Computed values

cubic sodium rhodium arsenide (NaRh4As12) (Im-3) by DFT (PBEsol) → net magnetic moment 0.00 μB per atom
TcCo5Ga4 (P4/mmm) by DFT (r2SCAN) → formation energy -0.12 eV per atom
tetragonal hafnium nickel silicide (HfNi2Si3) (I4/mmm), (118) face, nonmagnetic calculation by DFT (r2SCAN) → work function 4.71 eV
tetragonal magnesium mercury zinc selenide (MgHg2ZnSe4) (I-4) by the study of doping limits (r²SCAN+rVV10, against HSE06's band edges) → p-type doping limit above the valence-band top 0.09 eV, n-type doping limit below the conduction-band bottom -0.24 eV, higher doping limit 0.09 eV
orthorhombic CaPdIn2 intermetallic (Cmcm), (112) face by DFT (r2SCAN) → work function 3.88 eV
Ba5Nb2O9(O2) (C2/c) by DFT (r2SCAN) → shear modulus 39 GPa, Young's modulus 100 GPa
triclinic beryllium vanadium oxide (Be15VO16) (P1) by DFT (r2SCAN) → shear modulus 111 GPa, Young's modulus 284 GPa
Ba2ZnWO6 (Fm-3m) by DD-RSH-CAM with spin-orbit coupling → theoretical band gap 5.51 eV
Os2Si (Pnma) by DFT (r2SCAN) → density 16.96 g/cm³, energy above competing phases 156 meV/atom, cohesive energy 7.06 eV/atom, states at Fermi level 0.58 per eV per atom
orthorhombic nickel boride (NiB) (Cmcm), (111) face by DFT (r2SCAN) → adsorption energy of whole H2S in r2SCAN -0.48 eV
SmErPt (Pnma) by DFT (r2SCAN) → mean energy of a set of vacancies 1.70 eV
monoclinic titanium niobium carbide (TiNb5C6) (C2/m), neutral C vacancy (V_C), in the carbon-rich limit by DFT (r2SCAN) → formation energy 0.17 eV
Ru7B3 (P63mc), interstitial C by DFT (LDA) → binding energy of one added C atom -1.93 eV, volume that one added C atom takes up 6.6 Å³, change of the cell's net moment with one C atom added 0.00 μB
rhombohedral potassium lanthanum selenide (KLaSe2) (R-3m) by DFT (r2SCAN) → density 4.30 g/cm³, energy above competing phases -124 meV/atom, cohesive energy 4.57 eV/atom
triclinic Ga27As26N (P1), (10-1) face by DFT (r2SCAN) → surface energy 0.70 J/m²
triclinic Ga24RuB7N32 (P1) by DFT (r2SCAN) → density 5.81 g/cm³, energy above competing phases 254 meV/atom, cohesive energy 4.77 eV/atom
monoclinic yttrium aluminum nitride (YAl3N4) (Cm) by DFT (LDA) → shear modulus 60 GPa, Young's modulus 161 GPa
TiMnIr2 (Fm-3m), neutral Mn vacancy by DFT (r2SCAN) → change of the net moment by a vacancy -5.5 μB
orthorhombic radium strontium zirconium oxide (RaSr23Zr4O32) (Cmmm) by DFT (r2SCAN) → density 4.89 g/cm³, energy above competing phases 37 meV/atom, cohesive energy 5.75 eV/atom
orthorhombic Rh6CuAl5 intermetallic (Cmmm), (100) face by DFT (r2SCAN) → surface energy 2.21 J/m²
trigonal strontium calcium arsenide (SrCa2As2) (P-3m1) by DFT (r2SCAN) → shear modulus 23 GPa, Young's modulus 58 GPa
WMo7 (R-3m), (12-32) surface by DFT (r2SCAN) → work function 4.05 eV
cubic copper zirconium telluride (CuZr4Te8) (F-43m) by DFT (r2SCAN) → shear modulus 20 GPa, Young's modulus 53 GPa
monoclinic PdZr7Ge8O32 (C2) by hybrid DFT (HSE06) → theoretical band gap 2.43 eV